First-principles data

Calculations on an O atom (neighbours Zn at 2.02 Å (which has 4 O), Zn at 2.04 Å (4 O), Zn at 2.05 Å (4 O), In at 2.20 Å (5 O); 2.07 Å from the defect) at an O vacancy (charge +2; the missing O was bonded to 1 In and 3 Zn; nearest metals Zn at 1.9 Å, In at 2.6 Å, Zn at 2.7 Å, Zn at 2.7 Å and Zn at 3.1 Å) in amorphous InZnO_x (In/Zn = 1/3) (spectrum broadened by 1 eV, photon energies calibrated using the experimental ZnO peak) with r2SCAN with half a core hole (remark: such values missed their lab check; a learned potential made the glass) yield a leading-edge position of the O K-edge XAS at σ_abs = 0.25 Mb of 531.31 eV, a centre of gravity of the oxygen K-edge X-ray absorption spectrum over 528–548 eV of 538.38 eV, an O K-edge NEXAFS peak position (1st of 3) of 533.6 eV, an absorption peak position E_peak at the O K edge (peak 2 of 3) of 536.6 eV and an O K-edge XAS peak energy E_peak (3rd of 3) of 543.4 eV.
With LAK with a full core hole on r2SCAN geometries, we obtain for an O atom (of a hydroxyl; neighbours Ga at 2.12 Å (which has 5 O), In at 2.23 Å (6 O), In at 2.27 Å (5 O); H at 0.964 Å; 0.96 Å from the defect) at interstitial H (charge +1; as a hydroxyl; nearest metals In at 2.6 Å, Ga at 2.6 Å, In at 3.0 Å, Ga at 3.0 Å and Zn at 3.5 Å) in amorphous InGaZnO4 with a low mass density of 5.53 g cm⁻³ (spectrum broadened by 1 eV, photon energies calibrated using the experimental ZnO peak) (remark: such values missed their lab check; a learned potential made the glass; includes a lasting rearrangement of the glass) a leading-edge position of the O K-edge XAS at σ_abs = 0.25 Mb of 532.98 eV, a centre of gravity of the oxygen K-edge X-ray absorption spectrum over 528–548 eV of 539.38 eV, an O K-edge NEXAFS peak position (1st of 3) of 534.8 eV, an absorption peak position E_peak at the O K edge (peak 2 of 3) of 541.1 eV and an O K-edge XAS peak energy E_peak (3rd of 3) of 544.7 eV.
With LAK with a full core hole on r2SCAN geometries, we obtain for an O atom (neighbours Ga at 1.84 Å (which has 4 O), Zn at 2.01 Å (4 O), In at 2.10 Å (5 O); 2.46 Å from the defect) at an O vacancy (charge +2; the missing O was bonded to 2 In and 1 Zn; nearest metals In at 2.2 Å, Zn at 2.4 Å, In at 2.4 Å, In at 3.1 Å and Zn at 3.2 Å) in amorphous mixed oxide of indium, gallium and zinc in the atomic proportions 2:1:1 (spectrum broadened by 1 eV, photon energies calibrated using the experimental ZnO peak) (remark: such values missed their lab check; a learned potential made the glass) a leading-edge position of the O K-edge XAS at σ_abs = 0.25 Mb of 531.60 eV, a centre of gravity of the oxygen K-edge X-ray absorption spectrum over 528–548 eV of 538.18 eV, an O K-edge NEXAFS peak position (1st of 3) of 535.2 eV, an absorption peak position E_peak at the O K edge (peak 2 of 3) of 540.3 eV and an O K-edge XAS peak energy E_peak (3rd of 3) of 543.6 eV.
With r2SCAN with half a core hole, we obtain for the O atom (of those within 4 Å) whose 1s level changes most at an O vacancy (charge 0) in amorphous mixed oxide of indium, gallium and zinc in the atomic proportions 1:2:1 (remark: such values missed their lab check; a learned potential made the glass; some sites include a lasting rearrangement of the glass) a mean of 16 site-resolved O K-edge NEXAFS onsets (threshold of 0.25 Mb, spectra broadened by 1 eV and calibrated to the experimental peak of ZnO) of 531.86 eV, a minimum O K-edge absorption onset over 16 sites (cross-section threshold 0.25 Mb, 1 eV broadening, calibrated to the measured ZnO peak) of 530.49 eV, an O K-edge onset (σ = 0.25 Mb, 1 eV broadening, calibrated to expt. ZnO peak, max. of 16 sites) of 532.95 eV, a 1σ width of the distribution of O K-edge absorption onset energies over 16 sites of 0.66 eV, a site-averaged oxygen K-edge X-ray absorption onset for the 4 atoms bound to 2 gallium and 1 zinc (taken at 0.25 Mb after 1 eV broadening and calibration to the experimental peak of ZnO) of 532.27 eV and an O K-edge onset for O bonded to 1 In + 1 Ga + 1 Zn (σ = 0.25 Mb, 1 eV broadening, calibrated to expt. ZnO peak, avg. of 4 sites) of 531.59 eV.
With r2SCAN with half a core hole, we obtain for an O atom (neighbours In at 2.11 Å (which has 5 O), In at 2.22 Å (6 O), In at 2.23 Å (6 O), In at 2.26 Å (6 O)) in amorphous In2O3 (a-In2O3) (quenched sample no. 1, free of defects, convolved with a 1 eV broadening function, energies calibrated on the observed peak of ZnO) (remark: such values missed their lab check; a learned potential made the glass) a leading-edge position of the O K-edge XAS at σ_abs = 0.25 Mb of 531.24 eV, a centre of gravity of the oxygen K-edge X-ray absorption spectrum over 528–548 eV of 538.41 eV, an O K-edge NEXAFS peak position (1st of 2) of 533.0 eV and an absorption peak position E_peak at the O K edge (peak 2 of 2) of 536.9 eV.
With r2SCAN with half a core hole, we obtain for an O atom (neighbours Zn at 1.90 Å (which has 4 O), Zn at 1.91 Å (4 O), In at 2.00 Å (4 O); 3.73 Å from the defect) at an O vacancy (charge +2; the missing O was bonded to 1 Ga and 2 Zn; nearest metals Ga at 1.8 Å, Zn at 2.6 Å, Zn at 3.0 Å, Zn at 3.3 Å and Zn at 3.5 Å) in amorphous In-Ga-Zn oxide (In:Ga:Zn = 1:3:6) (1 eV broadening, energy scale calibrated to ZnO's measured peak) (remark: such values missed their lab check; a learned potential made the glass; includes a lasting rearrangement of the glass) a leading-edge position of the O K-edge XAS at σ_abs = 0.25 Mb of 531.02 eV, a centre of gravity of the oxygen K-edge X-ray absorption spectrum over 528–548 eV of 538.66 eV, an O K-edge NEXAFS peak position (1st of 3) of 536.9 eV, an absorption peak position E_peak at the O K edge (peak 2 of 3) of 543.3 eV and an O K-edge XAS peak energy E_peak (3rd of 3) of 546.0 eV.
With r2SCAN with half a core hole, we obtain for an O atom (neighbours Zn at 1.95 Å (which has 4 O), Zn at 1.96 Å (4 O), Zn at 1.98 Å (4 O), In at 2.30 Å (5 O)) in amorphous mixed oxide of indium, gallium and zinc in the atomic proportions 5:1:6 (quenched sample no. 4, free of defects, convolved with a 1 eV broadening function, energies calibrated on the observed peak of ZnO) (remark: such values missed their lab check; a learned potential made the glass) a leading-edge position of the O K-edge XAS at σ_abs = 0.25 Mb of 531.96 eV, a centre of gravity of the oxygen K-edge X-ray absorption spectrum over 528–548 eV of 538.53 eV, an O K-edge NEXAFS peak position (1st of 2) of 535.9 eV and an absorption peak position E_peak at the O K edge (peak 2 of 2) of 544.7 eV.
With r2SCAN with half a core hole, we obtain for an O atom (neighbours Ga at 1.88 Å (which has 4 O), Ga at 1.93 Å (5 O), Zn at 1.93 Å (4 O)) in amorphous mixed oxide of indium, gallium and zinc in the atomic proportions 1:3:2 (quenched sample no. 1, free of defects, convolved with a 1 eV broadening function, energies calibrated on the observed peak of ZnO) (remark: such values missed their lab check; a learned potential made the glass) a leading-edge position of the O K-edge XAS at σ_abs = 0.25 Mb of 532.79 eV, a centre of gravity of the oxygen K-edge X-ray absorption spectrum over 528–548 eV of 538.97 eV, an O K-edge NEXAFS peak position (1st of 2) of 535.6 eV and an absorption peak position E_peak at the O K edge (peak 2 of 2) of 541.8 eV.
Calculations on an O atom (neighbours Zn at 1.92 Å (which has 5 O), Ga at 2.06 Å (6 O), Zn at 2.08 Å (4 O), In at 2.12 Å (6 O)) in amorphous In-Ga-Zn oxide (In:Ga:Zn = 1:1:2) (defect-free, quenched sample 2, 1 eV broadening, energy scale calibrated to ZnO's measured peak) with r2SCAN with half a core hole (remark: such values missed their lab check; a learned potential made the glass) yield a leading-edge position of the O K-edge XAS at σ_abs = 0.25 Mb of 532.11 eV, a centre of gravity of the oxygen K-edge X-ray absorption spectrum over 528–548 eV of 538.95 eV, an O K-edge NEXAFS peak position (1st of 3) of 535.3 eV, an absorption peak position E_peak at the O K edge (peak 2 of 3) of 538.2 eV and an O K-edge XAS peak energy E_peak (3rd of 3) of 546.3 eV.
With r2SCAN with a full core hole, we obtain for an O atom (neighbours In at 2.10 Å (which has 5 O), In at 2.10 Å (5 O), In at 2.19 Å (6 O)) in amorphous mixed oxide of indium, gallium and zinc in the atomic proportions 10:1:1 (quenched sample no. 2, free of defects, convolved with a 1 eV broadening function, energies calibrated on the observed peak of ZnO) (remark: such values missed their lab check; a learned potential made the glass) a leading-edge position of the O K-edge XAS at σ_abs = 0.25 Mb of 531.14 eV, a centre of gravity of the oxygen K-edge X-ray absorption spectrum over 528–548 eV of 537.98 eV, an O K-edge NEXAFS peak position (1st of 4) of 533.0 eV, an absorption peak position E_peak at the O K edge (peak 2 of 4) of 535.9 eV, an O K-edge XAS peak energy E_peak (3rd of 4) of 537.9 eV and an O K-edge XAS peak position (4th of 4 peaks) of 544.7 eV.
With r2SCAN with half a core hole, we obtain for an O atom (neighbours Ga at 1.84 Å (which has 4 O), Zn at 1.92 Å (5 O), Zn at 1.95 Å (4 O)) in amorphous mixed oxide of indium, gallium and zinc in the atomic proportions 1:1:4 (quenched sample no. 3, free of defects, convolved with a 1 eV broadening function, energies calibrated on the observed peak of ZnO) (remark: such values missed their lab check; a learned potential made the glass) a leading-edge position of the O K-edge XAS at σ_abs = 0.25 Mb of 531.95 eV, a centre of gravity of the oxygen K-edge X-ray absorption spectrum over 528–548 eV of 539.03 eV, an O K-edge NEXAFS peak position (1st of 3) of 534.9 eV, an absorption peak position E_peak at the O K edge (peak 2 of 3) of 537.4 eV and an O K-edge XAS peak energy E_peak (3rd of 3) of 545.0 eV.
Calculations on an O atom (neighbours Ga at 1.85 Å (which has 4 O), Ga at 1.85 Å (4 O), In at 2.21 Å (6 O)) in amorphous mixed oxide of indium, gallium and zinc in the atomic proportions 4:2:3 (quenched sample no. 2, free of defects, convolved with a 1 eV broadening function, energies calibrated on the observed peak of ZnO) with r2SCAN with a full core hole (remark: such values missed their lab check; a learned potential made the glass) yield a leading-edge position of the O K-edge XAS at σ_abs = 0.25 Mb of 532.58 eV, a centre of gravity of the oxygen K-edge X-ray absorption spectrum over 528–548 eV of 538.70 eV, an O K-edge NEXAFS peak position (1st of 3) of 535.5 eV, an absorption peak position E_peak at the O K edge (peak 2 of 3) of 537.6 eV and an O K-edge XAS peak energy E_peak (3rd of 3) of 546.4 eV.
With r2SCAN with half a core hole, we obtain for the mean spectrum of 8 random O atoms in amorphous mixed oxide of indium, gallium and zinc in the atomic proportions 5:1:3 (quenched sample no. 2, free of defects, convolved with a 1 eV broadening function, energies calibrated on the observed peak of ZnO) (remark: such values missed their lab check; a learned potential made the glass) a leading-edge position of the O K-edge XAS at σ_abs = 0.25 Mb of 531.61 eV, a centre of gravity of the oxygen K-edge X-ray absorption spectrum over 528–548 eV of 538.60 eV and a photon energy hν of the single maximum in the O K-edge photoabsorption cross-section of 537.1 eV.
With r2SCAN with a full core hole, we obtain for the O atom (of those within 4 Å) whose 1s level changes most at an O vacancy (charge +2) in amorphous mixed oxide of indium, gallium and zinc in the atomic proportions 4:1:1 (remark: such values missed their lab check; a learned potential made the glass; some sites include a lasting rearrangement of the glass) a site-averaged O K-edge XANES onset energy (3 sites with 3 In nearest neighbors, 0.25 Mb cross-section criterion, 1 eV broadening, energy scale aligned with the measured ZnO peak) of 530.98 eV, a centroid of the O K-edge X-ray absorption spectrum between 528 and 548 eV, broadened by 1 eV, aligned to the experimental peak of ZnO and averaged over 16 sites of 538.37 eV, a min E_centroid across 16 sites for O K-edge XAS (528–548 eV, 1 eV broadening, calibrated on the measured ZnO peak) of 538.00 eV, an O K-edge XANES centroid energy (max. of 16 sites, range 528–548 eV, broadening 1 eV, calibrated to the expt. ZnO peak) of 538.95 eV, a dispersion (1 s.d.) of oxygen K-edge X-ray absorption centroids across 16 sites of 0.27 eV and a normalized first moment of the O K-edge XAS (528 to 548 eV, 1 eV broadening, aligned to the measured ZnO peak), averaged across the 3 sites with bonds to 2 In and 1 Ga of 538.36 eV.
With LAK with a full core hole on r2SCAN geometries, we obtain for an O atom (neighbours In at 2.14 Å (which has 6 O), In at 2.20 Å (5 O), In at 2.23 Å (5 O), In at 2.31 Å (5 O)) in amorphous InGaO_x (In/Ga = 3/1) (quenched sample no. 3, free of defects, convolved with a 1 eV broadening function, energies calibrated on the observed peak of ZnO) (remark: such values missed their lab check; a learned potential made the glass) a leading-edge position of the O K-edge XAS at σ_abs = 0.25 Mb of 531.35 eV, a centre of gravity of the oxygen K-edge X-ray absorption spectrum over 528–548 eV of 538.05 eV, an O K-edge NEXAFS peak position (1st of 4) of 532.9 eV, an absorption peak position E_peak at the O K edge (peak 2 of 4) of 538.5 eV, an O K-edge XAS peak energy E_peak (3rd of 4) of 541.2 eV and an O K-edge XAS peak position (4th of 4 peaks) of 544.4 eV.
Calculations on an O atom (neighbours Ga at 1.87 Å (which has 4 O), Ga at 1.90 Å (4 O), Ga at 1.92 Å (4 O); 2.81 Å from the defect) at an O vacancy (charge 0; the missing O was bonded to 3 Ga; nearest metals Ga at 1.5 Å, Ga at 1.6 Å, Ga at 2.2 Å, Ga at 3.4 Å and Ga at 3.5 Å) in amorphous Ga2O3 (1 eV broadening, energy scale calibrated to ZnO's measured peak) with r2SCAN with half a core hole (remark: such values missed their lab check; a learned potential made the glass) yield a leading-edge position of the O K-edge XAS at σ_abs = 0.25 Mb of 533.27 eV, a centre of gravity of the oxygen K-edge X-ray absorption spectrum over 528–548 eV of 539.18 eV, an O K-edge NEXAFS peak position (1st of 3) of 535.0 eV, an absorption peak position E_peak at the O K edge (peak 2 of 3) of 539.5 eV and an O K-edge XAS peak energy E_peak (3rd of 3) of 546.6 eV.
Calculations on an O atom (neighbours In at 2.01 Å (which has 5 O), Zn at 2.08 Å (4 O), In at 2.12 Å (6 O), In at 2.38 Å (6 O)) in amorphous InZnO_x (In/Zn = 1/1) (quenched sample no. 2, free of defects, convolved with a 1 eV broadening function, energies calibrated on the observed peak of ZnO) with r2SCAN with half a core hole (remark: such values missed their lab check; a learned potential made the glass) yield a leading-edge position of the O K-edge XAS at σ_abs = 0.25 Mb of 531.07 eV, a centre of gravity of the oxygen K-edge X-ray absorption spectrum over 528–548 eV of 538.57 eV, an O K-edge NEXAFS peak position (1st of 4) of 533.1 eV, an absorption peak position E_peak at the O K edge (peak 2 of 4) of 538.2 eV, an O K-edge XAS peak energy E_peak (3rd of 4) of 540.2 eV and an O K-edge XAS peak position (4th of 4 peaks) of 547.2 eV.
With r2SCAN with half a core hole, we obtain for an O atom (neighbours Ga at 1.95 Å (which has 5 O), In at 2.11 Å (6 O), In at 2.16 Å (6 O)) in amorphous InGaO_x (In/Ga = 1/1) (quenched sample no. 4, free of defects, convolved with a 1 eV broadening function, energies calibrated on the observed peak of ZnO) (remark: such values missed their lab check; a learned potential made the glass) a leading-edge position of the O K-edge XAS at σ_abs = 0.25 Mb of 531.46 eV, a centre of gravity of the oxygen K-edge X-ray absorption spectrum over 528–548 eV of 538.53 eV, an O K-edge NEXAFS peak position (1st of 2) of 533.8 eV and an absorption peak position E_peak at the O K edge (peak 2 of 2) of 539.2 eV.
Calculations on an O atom (neighbours In at 2.05 Å (which has 5 O), In at 2.08 Å (5 O), In at 2.20 Å (6 O); 2.98 Å from the defect) at an O vacancy (charge +2; the missing O was bonded to 1 In, 1 Ga and 2 Zn; nearest metals Zn at 2.0 Å, Zn at 2.3 Å, In at 2.6 Å, Ga at 2.6 Å and In at 3.3 Å) in amorphous mixed oxide of indium, gallium and zinc in the atomic proportions 3:1:2 (spectrum broadened by 1 eV, photon energies calibrated using the experimental ZnO peak) with LAK with a full core hole on r2SCAN geometries (remark: such values missed their lab check; a learned potential made the glass) yield a leading-edge position of the O K-edge XAS at σ_abs = 0.25 Mb of 530.51 eV, a centre of gravity of the oxygen K-edge X-ray absorption spectrum over 528–548 eV of 538.30 eV, an O K-edge NEXAFS peak position (1st of 5) of 532.8 eV, an absorption peak position E_peak at the O K edge (peak 2 of 5) of 535.6 eV, an O K-edge XAS peak energy E_peak (3rd of 5) of 538.5 eV and an O K-edge XAS peak position (4th of 5 peaks) of 540.6 eV.
Calculations on an O atom (neighbours Ga at 1.88 Å (which has 5 O), Zn at 1.99 Å (4 O), In at 2.09 Å (5 O)) in amorphous In-Ga-Zn oxide (In:Ga:Zn = 2:1:2) (defect-free, quenched sample 1, 1 eV broadening, energy scale calibrated to ZnO's measured peak) with LAK with a full core hole on r2SCAN geometries (remark: such values missed their lab check; a learned potential made the glass) yield a leading-edge position of the O K-edge XAS at σ_abs = 0.25 Mb of 531.57 eV, a centre of gravity of the oxygen K-edge X-ray absorption spectrum over 528–548 eV of 538.37 eV, an O K-edge NEXAFS peak position (1st of 3) of 533.8 eV, an absorption peak position E_peak at the O K edge (peak 2 of 3) of 535.5 eV and an O K-edge XAS peak energy E_peak (3rd of 3) of 542.9 eV.
With r2SCAN with a full core hole, we obtain for an O atom (neighbours Ga at 1.88 Å (which has 4 O), In at 2.08 Å (4 O), In at 2.15 Å (6 O), In at 2.40 Å (6 O)) in amorphous mixed oxide of indium, gallium and zinc in the atomic proportions 2:2:1 (quenched sample no. 3, free of defects, convolved with a 1 eV broadening function, energies calibrated on the observed peak of ZnO) (remark: such values missed their lab check; a learned potential made the glass) a leading-edge position of the O K-edge XAS at σ_abs = 0.25 Mb of 532.01 eV, a centre of gravity of the oxygen K-edge X-ray absorption spectrum over 528–548 eV of 538.64 eV, an O K-edge NEXAFS peak position (1st of 3) of 533.2 eV, an absorption peak position E_peak at the O K edge (peak 2 of 3) of 538.4 eV and an O K-edge XAS peak energy E_peak (3rd of 3) of 541.1 eV.